DFT results

We ran WC on WMoSi2C4 [P3m1] (+2% uniaxial strain along [0001]) and found that its DOS near EF (about ±0.2 eV) is 0.419 states/eV per atom. We ran GGA-PBEsol on ordered Hf0.5Zr0.5N [R-3m] and found that its DOS near EF (about ±0.2 eV) is 0.312 states/eV per atom, its average Fermi velocity is 8.871 10⁵ m/s, its direction-averaged ωp is 8.244 eV, its in-plane Drude plasma frequency is 8.481 eV, its unscreened plasma frequency along c is 7.746 eV and its (ρλ)_avg over directions is 7.292 10⁻¹⁶ Ω m². We ran r²SCAN on Cu3S2 [R32] (on the lattice of Pd3S2) (remark: doubtful: the average over energy may be far from the value at the Fermi level itself, and can even change the other way) and found that its DOS near EF (about ±0.2 eV) is 1.050 states/eV per atom. We ran AM05 on Ni2SnSb [P-6m2] (+1.2% biaxial strain in the (0001) plane) and found that its DOS near EF (about ±0.2 eV) is 0.492 states/eV per atom, its average Fermi velocity is 6.604 10⁵ m/s, its elastic strain energy is 3.070 meV per atom and its average in-plane stress (σxx + σyy)/2 (tensile > 0) is 2.545 GPa. We ran GGA-PBEsol on RuCo2Ag [P3m1] and found that its DOS near EF (about ±0.2 eV) is 0.912 states/eV per atom, its average Fermi velocity is 3.234 10⁵ m/s, its spin polarization near the Fermi level is -5.22 %, its G_VRH is 81.41 GPa, its polycrystalline Young's modulus (Hill) is 216.1 GPa and its elastic constant C11 is 367.9 GPa. When TiCr5 [C2/m] is calculated with GGA-PBEsol, the DOS near EF (about ±0.2 eV) is 0.645 states/eV per atom. We ran rev-vdW-DF2 on Y6LuScO2 [Fm-3m] and found that its DOS near EF (about ±0.2 eV) is 1.212 states/eV per atom. When Ti3Ru4Pt [Pmmm] is calculated with LAK, the DOS near EF (about ±0.2 eV) is 0.581 states/eV per atom. We ran HSE12+SOC on eta-AuSn4 [Ccce] (+1.6% uniaxial strain along [001], other dimensions held) and found that its DOS near EF (about ±0.2 eV) is 0.375 states/eV per atom, its elastic strain energy is 1.918 meV per atom and its axial stress under uniaxial loading (tensile positive) is 1.537 GPa. When ScHf2B6 [P6/mmm] is calculated with r2SCAN+D3(BJ)-ATM, the DOS near EF (about ±0.2 eV) is 0.152 states/eV per atom. We ran GGA-PBEsol on Ti2TaAu [Ama2] (remark: doubtful: the average over energy may be far from the value at the Fermi level itself, and can even change the other way) and found that its DOS near EF (about ±0.2 eV) is 0.684 states/eV per atom. We ran HSE on MoVP [P-62m] and found that its DOS near EF (about ±0.2 eV) is 0.483 states/eV per atom. When V4GaAlN2 [P-6m2] is calculated with GGA-PBEsol, the DOS near EF (about ±0.2 eV) is 0.739 states/eV per atom, the G_VRH is 125.5 GPa, the polycrystalline Young's modulus (Hill) is 308.1 GPa, the elastic constant C11 is 328.9 GPa, the elastic constant C12 is 66.37 GPa and the elastic constant C13 is 144.0 GPa. We ran GGA-PBEsol on BaCu2Al [R-3m] (+0.75% uniaxial strain along [0001]) and found that its DOS near EF (about ±0.2 eV) is 0.521 states/eV per atom, its average Fermi velocity is 5.619 10⁵ m/s, its elastic strain energy is 0.232 meV per atom and its axial stress under uniaxial loading (tensile positive) is 0.542 GPa. We ran HSE on Hf3NbC2Si2 [P3m1] and found that its DOS near EF (about ±0.2 eV) is 0.390 states/eV per atom. When YAu5As [P4/mmm] is calculated with vdW-DF3-opt2, the DOS near EF (about ±0.2 eV) is 0.425 states/eV per atom. We ran r²SCAN on Sr2BiH2 [I4/mmm] (on the lattice of Sr2BiF2) and found that its DOS near EF (about ±0.2 eV) is 0.151 states/eV per atom. We ran GGA-PBEsol on LaGa3 [Pmmn] and found that its DOS near EF (about ±0.2 eV) is 0.270 states/eV per atom, its G_VRH is 31.30 GPa, its polycrystalline Young's modulus (Hill) is 81.91 GPa, its polycrystalline Poisson's ratio ν (Hill average) is 0.308, its longitudinal acoustic velocity (polycrystalline average) is 4.040 km s⁻¹ and its polycrystalline transverse sound velocity is 2.126 km s⁻¹. We ran optPBE-vdW on LuNiGa [P-6m2] (on the lattice of LaNiGa) and found that its DOS near EF (about ±0.2 eV) is 0.808 states/eV per atom, its average Fermi velocity is 4.964 10⁵ m/s and its largest local magnetic moment (spin contribution) is 0.000 Bohr magnetons. When TaNi5 [Cmmm] (-2.25% biaxial strain in the (001) plane, other dimensions held) is calculated with HISS, the DOS near EF (about ±0.2 eV) is 0.365 states/eV per atom, the elastic strain energy is 19.90 meV per atom and the average in-plane stress (σxx + σyy)/2 (tensile > 0) is -13.28 GPa. We ran MS-B86bl on Sc4PAsBi2 [P2/m] (at 0.5 GPa) and found that its DOS near EF (about ±0.2 eV) is 0.243 states/eV per atom. We ran rMS-RPBEl on Ti2Ni [I4/mmm] (+2.4% biaxial strain in the (001) plane) and found that its DOS near EF (about ±0.2 eV) is 0.732 states/eV per atom, its average Fermi velocity is 3.628 10⁵ m/s, its elastic strain energy is 7.928 meV per atom and its average in-plane stress (σxx + σyy)/2 (tensile > 0) is 4.439 GPa. We ran SCAN on CdInBiSe [R3m] and found that its DOS near EF (about ±0.2 eV) is 0.057 states/eV per atom. We ran r²SCAN on Ta2Mn3Be [R-3m] and found that its DOS near EF (about ±0.2 eV) is 0.963 states/eV per atom.